Calculated properties

Calculations on MgAg2In (space group Fm-3m) with r2SCAN meta-GGA yield an average volume of magnesium atoms by Bader partitioning of 6.3 Å^3, an average volume of silver atoms by Bader partitioning of 23.6 Å^3 and an average volume of indium atoms by Bader partitioning of 21.4 Å^3.